First-principles data

At the HSE06 on r2SCAN geometries level, an O atom (bonded to 1 In, 1 Ga and 1 Zn; 3.25 Å from the defect) at interstitial H (charge -1; as a hydroxyl; nearest metals Ga at 2.6 Å, In at 2.7 Å, In at 2.7 Å, In at 2.9 Å and Zn at 3.0 Å) in low-density amorphous InGaZnO4 (5.24 g/cm³) (remark: such values missed their lab check; a learned potential made the glass; metals trap two of the electrons, and in HSE06 such forms are almost never as stable as charge +1; includes a lasting rearrangement of the glass) shows a ¹⁷O NMR quadrupolar coupling parameter C_Q of 5.28 MHz.
According to LAK on r2SCAN geometries, an O atom (bonded to 2 In and 2 Zn; 3.06 Å from the defect) at an O vacancy (charge +2; the missing O was bonded to 4 In; nearest metals In at 2.1 Å, In at 2.3 Å, In at 2.3 Å, In at 2.6 Å and Zn at 3.0 Å) in amorphous In-Zn oxide (In:Zn = 1:1) (remark: such values missed their lab check; a learned potential made the glass) has a ¹⁷O NMR quadrupolar coupling parameter C_Q of 2.92 MHz.
According to HSE06 on r2SCAN geometries, an O atom (bonded to 1 In and 2 Ga; to 2 In and 2 Ga without the defect; 2.34 Å from the defect) at an O vacancy holding two H (charge +2; as one H on metal and a hydroxyl; the missing O was bonded to 1 In and 2 Ga; nearest metals Ga at 1.6 Å, In at 2.1 Å, Ga at 2.7 Å, Ga at 3.0 Å and In at 3.2 Å) in amorphous indium gallium oxide with an atomic In:Ga ratio of 1:1 (remark: such values missed their lab check; a learned potential made the glass) has a ¹⁷O NMR quadrupolar coupling parameter C_Q of 4.12 MHz.